Calculated properties

When an S atom (in F4S, which has no bond to the surface; bonded to 4 F) of reacted SF6 (split into F4S (with no bond to the surface) and 2 × F (on Si)) on hydrogen-passivated Si(100)-2×1 surface with a single H on every dimer atom (areal coverage of 0.85 per square nanometer) is calculated with r²SCAN ΔSCF on r²SCAN+rVV10 geometries (remark: not checked against measurements; other products may be lower), the initial-state contribution to the S 2p3/2 core-level shift relative to S bonded to 6 F in gas-phase SF$_{6}$ is -3.45 eV.